Simulation summary

Task: estimate the DFT-r2SCAN result for Ag<sub>2</sub>Sr<sub>3</sub> [R-3, No. 148].
Answer: heat of formation -0.24 eV/atom

Task: estimate the DFT-r2SCAN result for TaHf<sub>3</sub>N<sub>2</sub> [Cmcm, No. 63].
Answer: average Bader volume of Hf 15.4 Å³, average Bader volume of Ta 20.6 Å³ and average Bader volume of N 11.0 Å³

Q: What does r2SCAN+rVV10 give for Bi<sub>2</sub>NiCe [P4/nmm, No. 129]?
A: The nearest-neighbour Ni–Bi distance is 2.64 Å, the nearest-neighbour Ce–Ni distance is 3.17 Å and the d<sub>NN</sub>(Bi–Bi) is 3.21 Å.

Q: What does r2SCAN+rVV10 give for Pb<sub>4</sub>SBr<sub>6</sub> [Cm, No. 8]?
A: The m*<sub>DOS</sub> (electrons) is 0.37 m₀, the effective DOS N<sub>c</sub> (T = 300 K) is 5.7e+18 cm⁻³, the CB1–CB2 separation is 0.78 eV, the effective hole mass is 3.8 m₀, the m*<sub>DOS</sub>,h is 4.4 m₀ and the 300 K effective density of valence-band states N<sub>V</sub> is 2.3e+20 cm⁻³.

Q: What does r2SCAN+rVV10 give for NpCe<sub>2</sub>Rb<sub>2</sub>S<sub>6</sub> [C2/m, No. 12]?
A: The mean atomic volume is 31.3 Å^3/atom.

Task: estimate the DFT-r2SCAN result for InNiDy [P-62m, No. 189].
Answer: DOS at the Fermi level 0.91 per eV per atom

Task: estimate the DFT-r2SCAN result for InScLa<sub>2</sub> [I4/mmm, No. 139].
Answer: La 5d PDOS at E<sub>F</sub> (states/eV/La atom) 1.10, La 4f PDOS at E<sub>F</sub> (states/eV/La atom) 0.11, Sc 3d PDOS at E<sub>F</sub> (states/eV/Sc atom) 0.80, In 5s PDOS at E<sub>F</sub> (states/eV/In atom) 0.009 and In 5p PDOS at E<sub>F</sub> (states/eV/In atom) 0.23

Q: What does DFT-HSE06 give for SnNpLiCl<sub>6</sub> [P-31c, No. 163]?
A: The computed lowest direct bandgap is 3.47 eV.

Task: estimate the DFT-r2SCAN result for Ru<sub>5</sub>CrTa<sub>6</sub> [Cmmm, No. 65].
Answer: total spin moment M<sub>spin</sub> with spin–orbit coupling (SOC) 0.82 μB per formula unit

Task: estimate the r2SCAN shifted to the HSE06 gap result for GdLiSe<sub>2</sub> [I4<sub>1</sub>/amd, No. 141].
Answer: computed optical absorption onset relative to E<sub>g</sub> 0.53 eV, photon energy at which the direct absorption coefficient reaches 10 μm⁻¹ 3.11 eV, absorption coefficient at 589 nm from direct transitions 0.00 per μm and photovoltaic efficiency limit of a 0.5 μm film from direct optical transitions 5.0 %

Q: What does DFT-r2SCAN give for Ni<sub>4</sub>Pr<sub>3</sub>Ge<sub>4</sub> [Immm, No. 71]?
A: The absorption cross section per unit volume of a small sphere in water from 400 to 700 nm is 20 μm²/μm³ and the absorption cross section per unit volume of a small sphere in water from 700 to 1350 nm is 7.5 μm²/μm³.

Q: What does DFT-r2SCAN give for Co<sub>2</sub>TiZrSb<sub>2</sub> [Pm, No. 6]?
A: The magnetic moment is 0.00 μ_B/atom.